Formula & Symmetry & Case & Theory & Remark & Result \\
\hline
O_i in a-In-Zn-O (In:Zn = 2:1) & - & peroxide site, bond lengths at q = 0: O(1)–Zn 2.08 Å, O(1)–In 2.18 and 2.44 Å, O(2)–In 2.26 and 2.27 Å & HSE06 & a learned potential made the glass; not checked against measurements, and a related check on crystals missed; a single hole may be bound too weakly; one site in one model; includes a lasting rearrangement of the glass & (−/0) charge transition level below the CBM 0.32 eV; (2−/−) charge transition level below the CBM 1.28 eV; (−/0) charge transition level above the VBM 1.63 eV; (2−/−) charge transition level above the VBM 0.67 eV \\
the reaction WO(OH)* → WO2* + H* on W(110) & - & - & rev-vdW-DF2 & - & oxygen-hydrogen distance in the activated complex (bond being broken) 1.30 Å; imaginary frequency of the transition state (magnitude, rigid slab) 1481 1/cm; net charge on the adsorbate at the saddle point (Bader partitioning) -1.05 e; zero-point energy correction to the forward activation energy -0.17 eV \\
GaAs & - & vanadium dopant on a Ga site, 1×10^20 uncharged defects per cm³, each with 2 unpaired electrons & HSE06 (partly with r²SCAN force constants) + T-matrix and Boltzmann transport & the same calculation in r2SCAN missed its lab check; leaves out scattering by the defect's spin or reorientation; from a small supercell, whose images affect the defect strongly & average phonon-defect relaxation rate 1/τ at 0.5 THz, mass mismatch only 0.00075 ns⁻¹; average phonon-defect relaxation rate 1/τ at 1 THz, mass mismatch only 0.014 ns⁻¹; average phonon-defect relaxation rate 1/τ at 1.5 THz, mass mismatch only 0.10 ns⁻¹; average phonon-defect relaxation rate 1/τ at 2 THz, mass mismatch only 0.73 ns⁻¹; average phonon-defect relaxation rate 1/τ at 3 THz, mass mismatch only 4.1 ns⁻¹; average phonon-defect relaxation rate 1/τ at 4 THz, mass mismatch only 0.62 ns⁻¹ \\
amorphous Ga2O3 & - & Ga atom (with a share of the trapped electrons; neighbours O at 1.91, 1.93 and 1.95 Å; nearest metal Ga at 2.45 Å; 1.14 Å from the defect) at an O vacancy holding one H (charge -1; as H on metal; the missing O was bonded to 3 Ga; nearest metals Ga at 1.1 Å, Ga at 1.6 Å, Ga at 2.5 Å, Ga at 3.1 Å and Ga at 3.4 Å) & HSE06 on r²SCAN geometries & such values missed their lab check; a learned potential made the glass; metals trap two of the electrons, and in HSE06 such forms are almost never as stable as charge +1 & NQCC C_Q for Ga-71 -16.4 MHz; electric-field-gradient (EFG) asymmetry η 0.62 \\
amorphous In-Ga-Zn oxide (In:Ga:Zn = 1:1:4) & - & O atom (neighbours Zn at 1.92 Å (which has 4 O), Zn at 1.95 Å (4 O), In at 2.15 Å (6 O); 2.3 Å from the defect) at an O vacancy (charge +2; the missing O was bonded to 2 In, 1 Ga and 1 Zn; nearest metals In at 1.9 Å, Zn at 2.0 Å, Ga at 2.4 Å, In at 2.6 Å and Zn at 3.2 Å) & r²SCAN with a full core hole & such values missed their lab check; a learned potential made the glass & O K-edge XAS onset shift vs. the same atom in the defect-free structure 0.13 eV; defect-induced shift of the same atom's O K-edge absorption centroid -0.27 eV \\
amorphous In-Ga-O with In:Ga = 1:2 & - & O atom (bonded to 1 In and 2 Ga; 2.48 Å from the defect) at interstitial H (charge -1; as H on metal; nearest metals Ga at 1.8 Å, In at 1.9 Å, In at 2.7 Å, Ga at 2.9 Å and Ga at 3.4 Å) & r²SCAN & not checked against measurements; a learned potential made the glass; usually not the lowest form at this charge; without the cell's charged background, about 0.2 eV higher per unit of positive charge; with the core hole its sign may differ & O 1s binding energy shift without final-state effects, relative to the O average in the defect-free film -0.42 eV; initial-state ΔBE(O 1s) vs. the same atom without the defect -0.14 eV \\
diamond-cubic Ge & Fd-3m & N on Ge's site next to interstitial F, at the measured lattice, charge 0, atom: Ge with 1 N at 1.96 Å and 3 Ge at 2.44 to 2.54 Å, 2.0 Å from the defect & HSE06 ΔSCF on r²SCAN geometries & such values missed their lab check; one k-point can split like atoms by about 0.3 eV & ΔBE(Ge 2p) vs. defect-free bulk 0.43 eV \\
non-crystalline SiO2 with 4.1 surface OH groups per square nanometer & - & reaction O-H* + SiH(NMe2)3 → O-SiH(NMe2)2* + HNMe2 (SiH(NMe2)3 = tris(dimethylamino)silane) at a full inhibitor layer of (dimethylamino)trimethylsilane (bound by SiMe3(NMe2) + H* → SiC3H9* + C2H7N; 2.8 per nm²), at a gas pressure of 10 Pa, in a 1.45 nm² simulation cell & transition-state theory on HSE06-D3(BJ)//r²SCAN+rVV10 & not checked against measurements; a higher saddle may lie on the way; an unconfirmed saddle; one patch of a glass that a learned potential made; the by-product is still bonded; the slab has a lower form; with estimated vibrations & log10(k_rev/s⁻¹) at 250 °C 7.2 \\
CH3CHFCH3⁺ → H⁺ + CH3CHFCH2 in the gas phase & - & parent molecule: 2-fluoropropane & ωB97M-V//ωB97X-D3(BJ) & not checked against measurements & dissociation energy D_0 7.05 eV \\
decomposition of Al(N(CH3)2)2Cl* to Al(N(CH3)2)Cl* and N(CH3)2* on the Al/Sc-terminated (111) surface of Al3Sc & - & - & harmonic transition-state theory on rev-vdW-DF2 & this method missed its lab check on barriers & log10 of the forward rate constant in s⁻¹ at 200 °C 6.7; log10 of the forward rate constant in s⁻¹ at 300 °C 7.8; log10 of the forward rate constant in s⁻¹ at 400 °C 8.6; base-10 logarithm of the per-site reverse rate constant in s⁻¹ at 300 °C and unit coverages 7.8; log10 of the reactive sticking coefficient at 300 °C 0.0 \\
an isolated pair of neutral N and Ba atoms & - & lowest electronic state found, relative to the separate atoms & scalar-relativistic LDA & not checked against measurements & V(r = 0.2 Å) 7155.3 eV; V(r = 0.25 Å) 4405.7 eV; V(r = 0.3 Å) 2904.0 eV; V(r = 0.35 Å) 2020.9 eV; V(r = 0.4 Å) 1450.9 eV; V(r = 0.45 Å) 1055.1 eV \\
Ru(0001), with a quarter layer of O in hcp hollows (2×2) versus methylated amorphous SiO2 (a model of SiOCH), with 2.8 Si-CH3 and 1.4 OH per nm² & - & initial uptake of tricarbonyl(2,3-dimethylbutadiene)ruthenium with no inhibitor, precursor partial pressure 10 Pa & transition-state theory on optB88-vdW//r²SCAN+rVV10 (no better than guessing on published processes) & r2SCAN+rVV10 missed its lab check on sticking probabilities; first steps on ideal surfaces, not a film's selectivity; one patch of a glass that a learned potential made; the slab may have a lower form; this approach missed its lab check on selectivity; uptake on O-covered Ru may be too high; uptake on SiOCH may be too low & log10 of the uptake rate on O-covered Ru over that on SiOCH (150 °C) 10.5 \\
SiCl3I adsorbate on IrSi(011) with Si termination, indexed with axes b < a < c & - & - & detailed balance with unit sticking on optB88-vdW//rev-vdW-DF2 & the same calculation in rev-vdW-DF2 missed its lab check on binding energies & log₁₀ of the desorption rate coefficient in s⁻¹ at 200 °C 9.7; log₁₀ of the desorption rate coefficient in s⁻¹ at 300 °C 10.8; log₁₀ of the desorption rate coefficient in s⁻¹ at 400 °C 11.6 \\
gaseous WSCl & - & name: chlorosulfidotungsten & PBE0-D3(BJ)//ωB97X-D3(BJ) & not checked against measurements; a ground state's spin is unsure & adiabatic electron affinity (AEA) 1.87 eV; VDE (anion) 1.95 eV \\
Si4O5N2/Si(001) stack & - & N atom (bonded to 1 H at 1.03 Å and 3 Si at 1.80 to 1.83 Å; bonded to the added H; 1.9 Å into the amorphous Si4O5N2 from the interface) at interstitial H (charge +1; 1.7 Å into the amorphous Si4O5N2 from the interface) in a stack & HSE06 ΔSCF & atoms' shifts narrowly missed their lab check; one small model of the interface & ΔBE (N 1s, same atom, with defect minus without) 2.92 eV \\
reactant complex (RC) of Al(CH3)3(g) + cyclo[NHSiH2NHSiH2](g) → Al(NHSiH2NHSiH2CH3)(CH3)2(g) & - & singlet; second reactant: a molecular model of a silazane ring of two Si; surface modeled: silicon nitride & ωB97X-D3(BJ) & - & Hirshfeld group charge Q of the atoms originating from the first reactant -0.29 e \\
C & P63/mmc & layered graphitic form, fully relaxed shear deformation on the (0001)[2-1-10] slip system & optB88-vdW & so low a stress is rough, and there may be a later peak & true shear stress at a shear strain of 14% 0.15 GPa; true shear stress at a shear strain of 17.5% 0.04 GPa \\
gaseous AlMe2(NHMe) & - & name: dimethyl(methylamido)aluminium & ωB97M-V//ωB97X-D3(BJ) & the ion is at best metastable & r_rms (added-electron orbital, anion at its optimized geometry) 3.0 Å \\
bare NiAl(110) & - & intact adsorbed Ti(NMe2)4, coverage 1.08 per nm² & r²SCAN on r²SCAN+rVV10 geometries & - & post-adsorption work function φ 3.06 eV \\
In2O3 in the amorphous phase & - & In atom (bonded to 6 O; 3.07 Å from the defect) at interstitial H (charge +1; as a hydroxyl; nearest metals In at 2.6 Å, In at 2.7 Å, In at 2.8 Å, In at 2.9 Å and In at 3.1 Å) & LAK on r²SCAN geometries & such values missed their lab check, which had only other elements; a learned potential made the glass & ¹¹⁵In nuclear quadrupole coupling constant (C_Q) -235 MHz \\
clean Mo(110) surface & - & surface Mo atom (bonded to H and 10 Mo; level with the adsorbate-free surface's top heavy atom; one of 2 alike) beside the adsorbed product of the step SiH3(NiPr2) → SiH3* + NiPr2*, surface concentration Γ = 0.89 nm⁻² & r²SCAN+rVV10 & the product may have lower forms & Mo–H bond length 2.08 Å; shortest Mo–Mo bond length 2.61 Å; d_max(Mo–Mo) 3.13 Å \\
β-Si3N4(0001) with 6.0 NH2 and 6.0 NH per nm² & - & band of the antisymmetric Si-N stretch of NH bonded to two Si (one mode per cell) at the reacting site after the step N-H* + Si(nPr)Cl3 → N-Si(nPr)Cl2* + HCl, 1.5 nm² cell & PBEsol & not checked against measurements; the product may have lower forms & IR intensity per cell with the field normal to the surface 110 km/mol \\
amorphous InGaZnO4 (cooled at 270 K/ps) & - & O atom (bonded to 3 Ga; 2.77 Å from the defect) at an O vacancy holding one H (charge +1; as H on metal; the missing O was bonded to 1 In, 1 Ga and 2 Zn; nearest metals Ga at 1.9 Å, Zn at 2.4 Å, Zn at 2.5 Å, In at 2.8 Å and Ga at 3.3 Å) & r²SCAN & not checked against measurements; a learned potential made the glass; without the cell's charged background, about 0.2 eV higher per unit of positive charge; with the core hole its sign may differ & O 1s binding energy shift without final-state effects, relative to the O average in the defect-free film 0.75 eV; initial-state ΔBE(O 1s) vs. the same atom without the defect -0.01 eV \\
Li2Ni12P7 & P-6 & r2SCAN-relaxed structure & LAK + Boltzmann transport with a constant mean free path & the same calculation in r2SCAN missed its lab check; so anisotropic that a polycrystal's value can lie far from the mean & apparent carrier conc. n_Hall at 295 K (from magnitude of avg. R_H) 2.75 ×10²² cm⁻³; Hall mobility at 295 K divided by the mean free path in nm 1.22 cm²/Vs \\